DFT results

Compound; Symmetry; Case; Method; Remark; Result
amorphous SiO2 with 4.1×10¹⁴ OH/cm²; -; "trimethylaluminium adsorbed on a full inhibitor layer of acetic acid (bound by AcOH + OH* → C2H3O2* + H2O; 3.4 per nm²), 1.45 nm² surface unit cell, gas-phase pressure of 10 Pa"; transition-state theory on ωB97M-V//r²SCAN+rVV10; "not checked against measurements; one patch of a glass that a learned potential made; the slab has a lower form; with estimated vibrations"; log10 of the equilibrium fractional coverage by the intact molecule at 250 °C, ignoring reactions -2.9
gas-phase reaction InMe2(dmp) → InMe2 + dmp; -; dmp: 3-dimethylaminopropyl; PBE0-D3(BJ); -; "In-C bond length to the leaving ligand in the reactant 2.196 angstrom; In-N bond length to the leaving ligand in the reactant 2.426 angstrom; total Wiberg-Mayer bond order to the dissociating ligand 1.10; q_Bader(leaving ligand) in the reactant -0.36 e; De (frozen fragment geometries) 360 kJ/mol"
zinc-blende SiGe; F-43m; vacancy of Si, an ordered alloy, net spin 2 μB at charge 0 and 3 μB at charge -1, in a metastable form at charge 0; r2SCAN; "the spin is unsure; such barriers missed their lab check, and real ones can be far lower"; "Marcus barrier for electron capture in charge state 0 1.63 eV; activation barrier for capture of a hole at charge -1, Marcus model 0.22 eV"
amorphous mixed oxide of indium, gallium and zinc in the atomic proportions 1:3:2; -; "O atom (neighbours Ga at 1.86 Å (which has 4 O), Ga at 1.92 Å (4 O), Ga at 1.95 Å (3 O); 2.98 Å from the defect) at an O vacancy (charge 0; the missing O was bonded to 2 Ga and 1 Zn; nearest metals Ga at 1.6 Å, Ga at 1.7 Å, Zn at 1.8 Å, Ga at 3.7 Å and Zn at 3.9 Å)"; LAK on r²SCAN geometries; "such values missed their lab check; a learned potential made the glass"; "¹⁷O QCC (C_Q) 5.42 MHz; EFG asymmetry parameter η 0.22"
silicon (100) surface in the 2×1 reconstruction with one chlorine atom at each end of every dimer; -; etch step (*Si)2(*SiCl)Si• + NF3(g) → (*Si)2(*SiCl)SiF + NF2(g) (the dangling bond taking F from NF3), 1.18 nm² surface cell; transition-state theory on HSE06-D3(BJ)//r²SCAN+rVV10 with a CCSD(T) cluster correction; "this method missed its lab check on barriers; semilocal DFT tends to lower or remove radicals' barriers"; "common logarithm of the rate in s⁻¹ per empty site for crossing the barrier from the gas at 1 Torr and 25 °C -2.2; common logarithm of the rate in s⁻¹ per empty site for crossing the barrier from the gas at 1 Torr and 250 °C 0.0; common logarithm of the rate in s⁻¹ per empty site for crossing the barrier from the gas at 1 Torr and 600 °C 1.4; decadic logarithm of the barrier-crossing rate constant in s⁻¹ from the adsorbed state at 25 °C 6.4"
gaseous CrF2; -; name: chromium difluoride; PBE0-D3(BJ)//ωB97X-D3(BJ); not checked against measurements; "vertical ionization potential 10.09 eV; AIE 9.75 eV; VEA 1.13 eV; electron affinity (adiabatic) 1.65 eV; anion VDE 2.02 eV"
amorphous InGaZnO4 with a low mass density of 5.24 g cm⁻³; -; "O atom (bonded to 1 In and 2 Ga; 3.45 Å from the defect) at an O vacancy holding one H (charge +1; as H on metal; the missing O was bonded to 2 Ga and 1 Zn; nearest metals Ga at 1.8 Å, Ga at 2.1 Å, Zn at 2.7 Å, In at 3.6 Å and In at 3.9 Å)"; LAK on r²SCAN geometries; "such values missed their lab check; a learned potential made the glass"; ¹⁷O QCC (C_Q) 2.69 MHz
water attack facilitated by H3PO4(aq) on the SiN_x model cluster Si(OH)3-NHSi(OH)3 with rupture of the Si–N bond; -; 3 added explicit waters, c(etchant) = 1 mol/L, along the associative path; r²SCAN-D4/SMD//B3LYP-D4; "this method missed its lab check; ωB97M-V's Si-N barriers are far below those from measured etch rates"; "activation free energy at 25 °C (largest rise from the reactants or any earlier minimum) 35.9 kJ/mol; base-10 logarithm of the per-bond Eyring rate in s⁻¹ at 25 °C and an etchant concentration of 1 mol L⁻¹ 6.5"
the gas-phase reaction BiMe2I → BiMe2 + I; -; -; a collision-limit estimate on r²SCAN-D4//PBE0-D3(BJ); not checked against measurements; "log10 k∞ (s⁻¹), upper bound, 200 °C -8.2; log10 k∞ (s⁻¹), upper bound, 300 °C -4.0; log10 k∞ (s⁻¹), upper bound, 400 °C -1.0"
amorphous mixed oxide of indium, gallium and zinc in the atomic proportions 2:1:1; -; "H atom (neighbours In at 1.81 Å (which has 4 O), In at 1.94 Å (5 O); nearest O at 2.56 and 2.64 Å) at an O vacancy holding two H (charge +2; as one H on metal and a hydroxyl; the missing O was bonded to 3 In; nearest metals In at 1.9 Å, In at 2.1 Å, In at 2.3 Å, In at 3.1 Å and Ga at 3.3 Å)"; r2SCAN; "such values missed their lab check, which had only other elements; a learned potential made the glass"; "²H QCC (C_Q) 0.061 MHz; EFG asymmetry parameter η 0.23"
amorphous mixed oxide of indium, gallium and zinc in the atomic proportions 4:2:3; -; "O atom (bonded to 1 In, 2 Ga and 1 Zn; 3.42 Å from the defect) at an O vacancy holding one H (charge +1; as H on metal; the missing O was bonded to 2 In and 1 Ga; nearest metals Ga at 1.6 Å, In at 2.1 Å, In at 2.9 Å, In at 3.1 Å and Ga at 3.2 Å)"; LAK on r²SCAN geometries; "such values missed their lab check; a learned potential made the glass"; ¹⁷O QCC (C_Q) 1.83 MHz
amorphous HfO2 with 6.7 OH per nm²; -; "reaction O-H* + Hf(MeCp)2Me(OMe) → O-Hf(MeCp)2(OMe)* + CH4 (Hf(MeCp)2Me(OMe) = methoxo(methyl)bis(methylcyclopentadienyl)hafnium) at a full inhibitor layer of bis(dimethylamino)dimethylsilane (bound by SiMe2(NMe2)2 + H* → SiC4H12N* + C2H7N; 1.7 per nm²), less one molecule per cell,, 1.19 nm² cell"; r²SCAN+rVV10; "a spectator ligand has slipped on or left its metal; one patch of a glass that a learned potential made"; "Bader charge of the reacting H atom at the transition state 0.49 e; Bader charge of the reacting Hf atom at the transition state 2.42 e; Bader charge of the reacting C atom at the transition state -0.49 e"